MgAu2Zn4 [P42/mnm] was studied in r²SCAN, where its wavelength (dip in reflectance) equals 630 nm and its reflectance (dip in reflectance) equals 65 %.
Within r²SCAN, HfNbSn [I4/mmm] is found to have a mean Bader charge (Hf) of 1.27 e, a mean Bader charge (Nb) of 0.29 e and a mean Bader charge (Sn) of -1.56 e.